Computed values

Ru growth on Ru(0001) by thermal ALD with sequential exposures to Ru(CH2CHCH2)2(1,5-COD) and O2, doses: 10 Pa for 2 s then 100 Pa for 10 s, with 5 s purges, cod: 1,5-cyclooctadiene by a mean-field microkinetic model on r2SCAN+rVV10//rev-vdW-DF2 (worse than guessing on published processes) (remark: this model missed its lab check; the model has no sink for the precursor's carbon, so any that stays limits growth; no growth of Ru, with solid C favoured; that may be false, as this functional puts deposition too far uphill) → net areal density of Ru atoms added per cycle at 300 °C 0.00 atoms/nm², net areal density of Ru atoms added per cycle at 400 °C 0.00 atoms/nm²
thermal ALD of RuSi on Ru/Si-terminated CsCl-type RuSi(110) from Ru(acac)3, then SiH3CH3, doses: 10 Pa for 2 s then 100 Pa for 10 s, with 5 s purges, acac: acetylacetonate by a mean-field microkinetic model on optB88-vdW//rev-vdW-DF2 (worse than guessing on published processes) (remark: this model missed its lab check; the model has no sink for the precursor's carbon, so any that stays limits growth; saturation is unsure, as dense layers rebuild the surface; no growth of RuSi, with solid SiO2 favoured; that may be false, as this functional puts deposition too far uphill) → net areal density of Ru atoms added per cycle at 200 °C 0.00 atoms/nm², net areal density of Si atoms added per cycle at 200 °C 0.00 atoms/nm², net areal density of Ru atoms added per cycle at 300 °C 0.00 atoms/nm², net areal density of Si atoms added per cycle at 300 °C 0.00 atoms/nm², net areal density of Ru atoms added per cycle at 400 °C 0.00 atoms/nm², net areal density of Si atoms added per cycle at 400 °C 0.00 atoms/nm²